DFT results

* an O vacancy holding one H in amorphous In-Si-Zn oxide (In:Si:Zn = 3:1:2), charge 0, with H bonded to In at 1.87 Å, In at 2.09 Å, In at 2.32 Å, and 2.60 Å from the nearest O: r²SCAN (remark: a learned potential made the glass) Bader charge of H -0.48 e